According to GGA-PBEsol, the band of the umbrella of CH3 bonded to N (one mode per cell) at the reacting site before the step O-Hf(NEtMe)(OH)2* + H2O → O-Hf(OH)3* + HNEtMe (earlier: Hf(NEtMe)4 binds at O-H and loses NEtMe as HNEtMe, then H2O replaces the grafted group's NEtMe with OH, releasing HNEtMe (twice)) on α-cristobalite SiO2(101) with 4.9 single silanols per nm² (1.6 nm² cell) (remark: such values missed their lab check in r2SCAN+rVV10) has a harmonic wavenumber of 1381 cm⁻¹.